1. GaAlSbAs (I212121): PET-OMAD-S (machine-learned potential) bulk modulus 56 GPa
2. Sn2SiGeO8 (Pm): SevenNet-0 (machine-learned potential) bulk modulus 212 GPa